1. FeCo5Li2 [I4/mmm]: MACE-MPA-0 (machine-learned potential) (remark: without LO-TO splitting) maximum zone-center phonon frequency (no LO-TO splitting) 422 cm^-1